First-principles data

At the r²SCAN level, polar orthorhombic (space group No. 29) Hf0.5Zr0.5O2 co-substituted with Al (6.25% of cation sites) and Ce (3.12% of cation sites) plus compensating O-site vacancies (1.56% of O sites) (stress-free cell, one SQS of composition Zr15Hf14Al2CeO63, uniform +P to -P reversal, polar ↔ spacer layers) (remark: not checked against measurements) shows a polarization reversal barrier of 42.1 meV per formula unit, an E_reversed − E_initial (dopants fixed in place) of 16.1 meV per formula unit and a Ps = ΔP/2 along the c axis of 44.4 μC/cm².

According to GGA-PBEsol, polar orthorhombic (Pca21) HfO2 with Se on 6.25% of the anion sites (no applied stress, Hf32O60Se4 supercell, polarization reversed uniformly by way of the tetragonal phase) (remark: not checked against measurements; the tetragonal structure is no minimum here, so the path may pass by others) has a polarization reversal barrier of 121.0 meV per formula unit, an E_reversed − E_initial (dopants fixed in place) of 0.0 meV per formula unit and a Ps = ΔP/2 along the c axis of 67.4 μC/cm².

At the r2SCAN+rVV10 level, wurtzite ZnO alloyed with Ca at 8.33% of the cation sites (fully relaxed, one Zn44Ca4O48 SQS, lowest unconstrained polarization switching pathway found for 48 f.u.) (remark: not checked against measurements) shows a polarization reversal barrier of 56.8 meV per formula unit.

At the GGA-PBEsol level, cation-codoped polar orthorhombic ZrO2 containing Y (12.5% of cation sites) and Nb (12.5% of cation sites) (cell relaxed to zero stress, single Zr24Y4Nb4O64 SQS, all units switched together through Pbcm, oxygen penetrating the cation planes) (remark: not checked against measurements) shows a polarization reversal barrier of 120.0 meV per formula unit, an E_reversed − E_initial (dopants fixed in place) of 0.5 meV per formula unit and a Ps = ΔP/2 along the c axis of 66.8 μC/cm².

At the HSE06 on r2SCAN+rVV10 geometries level, Hf0.5Zr0.5O2 (polar orthorhombic Pca2₁) doped with Gd on 6.25% of the cation sublattice and charge-balanced by vacancies on 1.56% of O sites ((001)-oriented film at -2% epitaxial strain, biaxial, one Hf15Zr15Gd2O63 special quasirandom structure, uniform switching through the t-phase) (remark: not checked against measurements) shows a polarization reversal barrier of 44.0 meV per formula unit.

At the r²SCAN level, wurtzite GaN alloyed with Gd at 41.7% of the cation sites (fully relaxed, one Ga28Gd20N48 SQS, lowest unconstrained polarization switching pathway found for 48 f.u.) (remark: not checked against measurements) shows a polarization reversal barrier of 42.3 meV per formula unit.

According to r²SCAN, Mg-Si co-doped wurtzite GaN with 4.17% Mg and 4.17% Si on the cation sites (fully relaxed, one Ga44Mg2Si2N48 SQS, lowest unconstrained polarization switching pathway found for 48 f.u.) (remark: not checked against measurements) has a polarization reversal barrier of 113.2 meV per formula unit.

At the LDA level, polar orthorhombic (Pca21) ZrO2 with La on 12.5% of the cation sites and Ta on 12.5% of the cation sites (stress-free, one quasi-random Zr24La4Ta4O64 cell, uniform polarization reversal through the tetragonal structure) (remark: not checked against measurements; the polar phase is strongly distorted) shows a polarization reversal barrier of 13.2 meV per formula unit, an E_reversed − E_initial (dopants fixed in place) of -4.7 meV per formula unit and a Ps = ΔP/2 along the c axis of 45.6 μC/cm².

According to HSE06 on r2SCAN+rVV10 geometries, the polar Pca2₁ phase of ZrO2 with 6.25 cat.% Ce ((001) film, 0% biaxial strain, Zr30Ce2O64 SQS cell, homogeneous polarization switching via Pbcm with O crossing the cation planes) (remark: not checked against measurements) has a polarization reversal barrier of 166.5 meV per formula unit.

According to HSE06 on r2SCAN+rVV10 geometries, polar orthorhombic (space group No. 29) ZrO2 co-substituted with Y (3.12% of cation sites) and Sc (3.12% of cation sites) plus compensating O-site vacancies (1.56% of O sites) (fully relaxed, one Zr30YScO63 SQS, uniform switching through the tetragonal P4_2/nmc structure) (remark: not checked against measurements) has a polarization reversal barrier of 31.5 meV per formula unit.

According to GGA-PBEsol, Mg-Ta co-doped wurtzite AlN with 16.7% Mg and 8.33% Ta on the cation sites ((0001) film, 0% biaxial strain, Al36Mg8Ta4N48 SQS cell, homogeneous polarization switching via the h-BN-like structure) (remark: not checked against measurements) has a polarization reversal barrier of 282.6 meV per formula unit, an E_reversed − E_initial (dopants fixed in place) of 6.4 meV per formula unit and a Ps = ΔP/2 along the c axis of 126.1 μC/cm².

According to r²SCAN, oxygen-doped wurtzite GaN (6.25% of the anion sites) with 2.08% compensating cation vacancies (free of stress, Ga47N45O3 per cell, easiest unconstrained route found for 180° polarization switching in 48 formula units) (remark: not checked against measurements) has a polarization reversal barrier of 106.4 meV per formula unit.